DFT results

tetragonal Sn$_3$Pd$_{12}$Ca [P4/mmm, No. 123]; DFT (r2SCAN); density of states within about 0.4 eV of the Fermi energy: 0.511 states/eV per atom
orthorhombic Ru$_5$V$_3$ [Pbam, No. 55]; HISS; density of states within about 0.4 eV of the Fermi energy: 0.274 states/eV per atom
rhombohedral ordered In$_3$Se$_{3.5}$S$_{0.5}$ [R3m, No. 160], far pair; r2SCAN+rVV10; density of states within about 0.4 eV of the Fermi energy: 0.170 states/eV per atom
rhombohedral ordered LaAs$_{0.5}$Sb$_{0.5}$ [R$\bar{3}$m, No. 166]; DFT (r2SCAN) (remark: doubtful: the average over energy may be far from the value at the Fermi level itself, and can even change the other way); density of states within about 0.4 eV of the Fermi energy: 0.123 states/eV per atom
monoclinic MoTaS$_3$Se [Cm, No. 8], S-site I (site 1 of 3), 1 in 18; HSE12s; density of states within about 0.4 eV of the Fermi energy: 0.339 states/eV per atom
tetragonal Nb$_5$Te$_4$ [I4/m, No. 87], Nb-site Re (12-fold site), 1 in 25; HISS; density of states within about 0.4 eV of the Fermi energy: 0.271 states/eV per atom
trigonal ordered Hf$_{0.75}$Zr$_{0.25}$S$_{1.25}$Te$_{0.75}$ [P3m1, No. 156], Te-site Bi (site 3 of 3), 1 in 12; DFT (LDA); density of states within about 0.4 eV of the Fermi energy: 0.255 states/eV per atom
monoclinic AgPtSc [P2$_1$/m, No. 11]; DFT-PBEsol; density of states within about 0.4 eV of the Fermi energy: 0.505 states/eV per atom
Mg2Y2Cu [C2/c], neutral Y vacancy, 30-atom cell; DFT (r2SCAN); density of states within about 0.4 eV of the Fermi energy: 0.792 states/eV per atom
cubic AlWNbTi [F$\bar{4}$3m, No. 216], neutral Ti-on-W antisite, 32-atom cell; hybrid DFT (HSE06); density of states within about 0.4 eV of the Fermi energy: 0.421 states/eV per atom
monoclinic Mo$_3$Zr$_2$Si$_4$ [P2$_1$/c, No. 14]; r2SCAN+SOC; density of states within about 0.4 eV of the Fermi energy: 0.547 states/eV per atom
trigonal Sn$_5$Ge$_7$ [P3, No. 143], Ge-site As (next to 1 Ge and 3 Sn), 1 in 21; DFT (r2SCAN); density of states within about 0.4 eV of the Fermi energy: 0.182 states/eV per atom